First-principles data

Q: What does r2SCAN meta-GGA give for the Ag-Au-Ga compound Ag3Au2Ga3 (Cmcm, orthorhombic)?
A: The optical absorption per unit volume of a small spherical particle in water between 400 and 700 nm is 14 μm²/μm³ and the optical absorption per unit volume of a small spherical particle in water between 700 and 1350 nm is 2.7 μm²/μm³.